{"compound": "film of cubic lanthanum oxide (110) on barium sulfide (100)", "method": "r2SCAN+rVV10", "work of separation W_sep [J/m2]": 0.63, "closest atomic contact across the interface [Å]": 2.64, "potential step due to the interface dipole [eV]": -0.75}
{"compound": "MgPSe3 on BiOBr", "method": "HSE06 with r2SCAN's spin-orbit shift", "theoretical energy gap of BiOBr [eV]": 3.083, "theoretical energy gap of MgPSe3 [eV]": 3.039}
{"compound": "chromium monogermanide/silicon (111)", "method": "r2SCAN with HSE06 band edges", "electron barrier height [eV]": 0.20, "hole barrier height [eV]": 0.92}
{"compound": "bismuth/zinc oxide (10-10)", "method": "DFT (r2SCAN)", "interfacial energy [J/m2]": 0.96}